DFT results

According to LDA on r2SCAN geometries, the I1 stacking fault on (0001) in InN in P63mc (under 2% compressive biaxial strain in the plane) has a step in an electron's potential energy across the fault (going towards the cation face) of -0.058 eV.
According to HSE06 on r2SCAN geometries, the three-layer (111) twin lamella in BAs in F-43m (both faces together) has a step in an electron's potential energy across the fault (going towards the cation face) of -0.062 eV.
According to PBEsol on r2SCAN geometries, the (0001) intrinsic stacking fault with ...ABABCACA... stacking in CdS in P6$_{3}$mc (under 3% tensile strain along the plane's normal, counting the work against that constant stress) has a step in an electron's potential energy across the fault (going towards the cation face) of -0.049 eV.
At the PBEsol on r2SCAN geometries level, the stacking fault (4,1) on (0001) in SiC in P63mc (4H polytype, Zhdanov numbers counted towards the Si face) shows a step in an electron's potential energy across the fault (going towards the cation face) of -0.064 eV.
According to HSE06 on r2SCAN geometries, the four-layer hexagonal inclusion on (111) in BP in F-43m (both faces together) has a step in an electron's potential energy across the fault (going towards the cation face) of -0.206 eV.
At the HSE06 on r2SCAN geometries level, the four-layer hexagonal inclusion on (111) in GaAs in F-43m (both faces together) shows a step in an electron's potential energy across the fault (going towards the cation face) of 0.008 eV.
At the HSE06 on r2SCAN geometries level, the extrinsic-type stacking fault on the (0001) plane of ZnS in P6$_{3}$mc shows a step in an electron's potential energy across the fault (going towards the cation face) of -0.042 eV.
At the PBEsol on r2SCAN geometries level, the ISF lying in the (111) plane of ZnTe in F-43m (under 2% compressive biaxial strain in the plane) shows a step in an electron's potential energy across the fault (going towards the cation face) of -0.029 eV.